Calculated properties

formula & case & theory & remark & oxygen-17 quadrupolar coupling C_Q [MHz] \\
\hline
a-InGaZnO₄ (cooling rate 3 K/ps) & O atom (bonded to 1 In, 1 Ga and 1 Zn; 3.16 Å from the defect) at an O vacancy (charge +2; the missing O was bonded to 2 Ga and 2 Zn; nearest metals Ga at 2.1 Å, Zn at 2.2 Å, Zn at 2.3 Å, Ga at 2.3 Å and In at 3.4 Å) & HSE06 on r2SCAN geometries & such values missed their lab check; a learned potential made the glass & 5.08 \\